water-solvated [GeCl2(OH)2(H2O)] complex, five-coordinate TBP, S = 0 / B3LYP-D4/C-PCM with 12 explicit outer waters / mean bond length from Ge to Cl: 2.256 Å / mean bond length from Ge to hydroxide: 1.788 Å / mean bond length from Ge to water: 2.000 Å / number of hydrogen bonds donated to the outer waters: 4 / number of hydrogen bonds accepted from the outer waters: 3